anion-substituted WZ Al0.67Sc0.33N ([As] = 4.17% of anions) (no applied stress, one SQS realization with cell contents Al32Sc16N46As2) was studied in PBEsol, where its c-axis longitudinal acoustic velocity with piezoelectric stiffening equals 8.60 km/s.
Within r2SCAN+rVV10, wurtzite GaN with 16.7% Sc on the cation sublattice ((0001) film, +1% epitaxial strain, one Ga40Sc8N48 SQS supercell) (remark: not checked against measurements) is found to have a c-axis longitudinal acoustic velocity with piezoelectric stiffening of 7.45 km/s.
wurtzite Al0.75Sc0.25N doped with Ca on 6.25% of cation sites and charge-compensated by vacancies on 2.08% of the N sites (no applied stress, one SQS realization with cell contents Al33Sc12Ca3N47) was studied in PBEsol, where its c-axis longitudinal acoustic velocity with piezoelectric stiffening equals 8.54 km/s.
Within r2SCAN+rVV10, wurtzite Al0.75Sc0.25N with 2.08% Y on the cation sublattice (no applied stress, one SQS realization with cell contents Al35Sc12YN48) is found to have a c-axis longitudinal acoustic velocity with piezoelectric stiffening of 9.24 km/s.
wurtzite Al0.67Sc0.33N with Zn on 8.33% of the cation sites and O on 8.33% of the anion sites (no applied stress, one SQS realization with cell contents Al28Sc16Zn4N44O4) was studied in HSE06, where its c-axis longitudinal acoustic velocity with piezoelectric stiffening equals 8.20 km/s.
wurtzite AlN doped with Be on 18.8% of cation sites and charge-compensated by vacancies on 6.25% of the N sites (no applied stress, one SQS realization with cell contents Al39Be9N45) was studied in HSE06, where its c-axis longitudinal acoustic velocity with piezoelectric stiffening equals 10.73 km/s.
Within HSE06, La-substituted wurtzite AlN (25% of all cation sites) with substitution limited to every second c-plane cation layer (Al36La12N48 supercell, zero stress) is found to have a c-axis longitudinal acoustic velocity with piezoelectric stiffening of 7.88 km/s.
Within r2SCAN+rVV10, wurtzite AlN with 16.7% Lu on the cation sublattice ((0001) film, +3% epitaxial strain, one Al40Lu8N48 SQS supercell) (remark: not checked against measurements) is found to have a c-axis longitudinal acoustic velocity with piezoelectric stiffening of 7.86 km/s.
Within LDA, wurtzite AlN with 25% Sc on the cation sublattice ((0001) film, +2% epitaxial strain, one Al36Sc12N48 SQS supercell) (remark: not checked against measurements) is found to have a c-axis longitudinal acoustic velocity with piezoelectric stiffening of 8.74 km/s.
wurtzite ZnO with Mg on 50% of the cation sites, with the dopants filling adjacent basal planes in turn (stress-free, Zn24Mg24O48 cell) was studied in r2SCAN+rVV10 (remark: not checked against measurements), where its c-axis longitudinal acoustic velocity with piezoelectric stiffening equals 7.10 km/s.
Within HSE06, wurtzite AlN with Hf on 8.33% of the cation sites and C on 8.33% of the anion sites (no applied stress, one SQS realization with cell contents Al44Hf4C4N44) is found to have a c-axis longitudinal acoustic velocity with piezoelectric stiffening of 9.59 km/s.
Within r2SCAN+rVV10, wurtzite AlN with Ga on 16.7% of the cation sites (stress-free, one quasi-random Al40Ga8N48 cell) is found to have a c-axis longitudinal acoustic velocity with piezoelectric stiffening of 10.47 km/s.